Q: What does DD-RSH-CAM give for Liᵢ in α-Sb₂Te₃?
A: The distance between Li and its nearest neighbor Te in the +1 charge state is 2.91 Å.